First-principles data

borophosphosilicate glass with three B and two P to 14 Si (modelled as Si28B6P4O75), reaction P-O + H2 → P-H + H-O of one molecule with one P-O bond, at one 1.56 Å bond picked as typical, with the attacked P bonded to 4 O, and the leaving O to 1 P and 1 Si at an angle of 143° to the bond, with the molecule beside it, before it reacts
functional: r²SCAN+rVV10
remark: the glass is a bond-switching model
partial charge of the attacked phosphorus from Bader analysis: 3.78 e
partial charge (Bader) on the leaving O: -1.62 e
Bader charge of the molecule's attacking hydrogen: -0.01 e
QTAIM charge of the transferred H atom: 0.01 e